With DFT-LDA, we obtain for Nb₂VSi₂ in P4/mbm a density of states within about 0.2 eV of the Fermi energy of 0.782 states/eV per atom.
Calculations on Mo₆B₃C in Amm2 (biaxially strained by -0.5% in the (001) plane) with DFT (PBEsol) yield a density of states within about 0.2 eV of the Fermi energy of 0.494 states/eV per atom, an E_strain of 0.693 meV atom⁻¹ and an average of the two in-plane principal stresses (tension taken as positive) of -2.031 GPa.
Calculations on InB₂AlSb₄ in R3m with DFT (PBEsol) yield a density of states within about 0.2 eV of the Fermi energy of 0.203 states/eV per atom.
Calculations on ZrPd₂ in I4/mmm (with the lattice vectors of TiPd₂) with N12 yield a density of states within about 0.2 eV of the Fermi energy of 0.581 states/eV per atom.
Calculations on TiRhCuGa in F4̄3m (biaxially strained by +1.2% in the (111) plane) with DFT-LDA yield a density of states within about 0.2 eV of the Fermi energy of 0.823 states/eV per atom and an average electron speed at the Fermi level of 2.768 10⁵ m/s.
With HSE06 hybrid DFT, we obtain for Y₂NBi in P4/nmm (biaxially strained by -1% in the (110) plane) a density of states within about 0.2 eV of the Fermi energy of 0.049 states/eV per atom, an E_strain of 2.819 meV atom⁻¹ and an average of the two in-plane principal stresses (tension taken as positive) of -2.003 GPa.
Calculations on ReFeB₂ in Amm2 with WC yield a density of states within about 0.2 eV of the Fermi energy of 0.627 states/eV per atom, an average electron speed at the Fermi level of 3.280 10⁵ m/s, a spin polarisation in the vicinity of the Fermi level of -38.77 % and a maximum atom-resolved spin moment of 1.463 μB.
With vdW-DF-cx, we obtain for LaLiBi₂ in P4/nmm (remark: doubtful) a density of states within about 0.2 eV of the Fermi energy of 0.296 states/eV per atom.
With r2SCAN meta-GGA, we obtain for SrAgPd2Ga in I-4m2 a density of states within about 0.2 eV of the Fermi energy of 0.375 states/eV per atom, an orientationally averaged unscreened plasma frequency of 4.050 eV, an ω_p (basal plane) of 4.674 eV, an orientationally averaged ρλ figure of merit of 19.07 10⁻¹⁶ Ω m² and a product of resistivity and electron mean free path in the ab plane of 14.76 10⁻¹⁶ Ω m².
Calculations on In5PN2Sb2 in C2/m with HISS (remark: doubtful: it relaxed to a cell whose proportions differ from the given one's by over 8%) yield a density of states within about 0.2 eV of the Fermi energy of 0.157 states/eV per atom.
With r2SCAN meta-GGA, we obtain for Mn₄GaC in I422 (remark: not the ground state; doubtful) a density of states within about 0.2 eV of the Fermi energy of 0.976 states/eV per atom.
Calculations on CsRbHgF₆ in P3m1 with HSE06 hybrid DFT (remark: doubtful: the average over energy may be far from the value at the Fermi level itself, and can even change the other way) yield a density of states within about 0.2 eV of the Fermi energy of 0.947 states/eV per atom.
Calculations on RhIn₂ in I4/mcm with r2SCAN meta-GGA (remark: doubtful) yield a density of states within about 0.2 eV of the Fermi energy of 0.481 states/eV per atom, an isotropic shear modulus μ (Hill approximation) of 48.23 GPa, a modulus of elasticity (Hill average) of 125.9 GPa, an elastic stiffness constant C11 of 189.4 GPa, an elastic stiffness constant C12 of 37.55 GPa and an elastic stiffness constant C13 of 76.68 GPa.
With DFT (PBEsol), we obtain for Ta₃CuAl₂ in Pm a density of states within about 0.2 eV of the Fermi energy of 0.575 states/eV per atom, an orientationally averaged unscreened plasma frequency of 3.310 eV and an orientationally averaged ρλ figure of merit of 16.94 10⁻¹⁶ Ω m².
With BEEF-vdW, we obtain for BaPt₃ in R3̄m (-4.5% axial strain in the [112̄0] direction) a density of states within about 0.2 eV of the Fermi energy of 0.606 states/eV per atom, an average electron speed at the Fermi level of 5.122 10⁵ m/s, an E_strain of 29.79 meV atom⁻¹ and a σ_uniaxial (tensile > 0) of -8.303 GPa.
Calculations on Co₂AlSi₂ in P3̄m1 (biaxially strained by +0.75% in the (101̄0) plane) with r2SCAN meta-GGA yield a density of states within about 0.2 eV of the Fermi energy of 0.285 states/eV per atom, an E_strain of 1.847 meV atom⁻¹ and an average of the two in-plane principal stresses (tension taken as positive) of 3.221 GPa.
Calculations on MgScAgNi in F-43m with DFT-LDA yield a density of states within about 0.2 eV of the Fermi energy of 0.714 states/eV per atom and an average electron speed at the Fermi level of 5.232 10⁵ m/s.
Calculations on Pt₄AgTiCu₄ in Pmmm with r2SCAN+rVV10 yield a density of states within about 0.2 eV of the Fermi energy of 0.481 states/eV per atom.
Calculations on TaNi₂ in P6/mmm with LAK yield a density of states within about 0.2 eV of the Fermi energy of 1.260 states/eV per atom and an average electron speed at the Fermi level of 3.574 10⁵ m/s.
With HISS+SOC, we obtain for CaGaSiN in P4/nmm a density of states within about 0.2 eV of the Fermi energy of 0.042 states/eV per atom.
With LDA (VWN), we obtain for HgPbSe in P3m1 (with the lattice vectors of HgSnSe) a density of states within about 0.2 eV of the Fermi energy of 0.208 states/eV per atom and an average electron speed at the Fermi level of 7.600 10⁵ m/s.
Calculations on PdAuIn₂ in P3̄m1 with TPSS yield a density of states within about 0.2 eV of the Fermi energy of 0.418 states/eV per atom and an average electron speed at the Fermi level of 9.303 10⁵ m/s.
With r2SCAN meta-GGA, we obtain for Lu2PtAl3 in R-3m (on the lattice of La2PtAl3) a density of states within about 0.2 eV of the Fermi energy of 0.560 states/eV per atom, an orientationally averaged unscreened plasma frequency of 4.701 eV, an ω_p (basal plane) of 4.614 eV, a ħω_p,c of 4.870 eV, an orientationally averaged ρλ figure of merit of 13.23 10⁻¹⁶ Ω m² and a product of resistivity and electron mean free path in the ab plane of 13.96 10⁻¹⁶ Ω m².
With r2SCAN-L, we obtain for CuAlTe₂ (copper aluminium ditelluride) in R3m (+1.5% axial strain in the [11̄00] direction) a density of states within about 0.2 eV of the Fermi energy of 0.077 states/eV per atom, an E_strain of 1.205 meV atom⁻¹ and a σ_uniaxial (tensile > 0) of 0.851 GPa.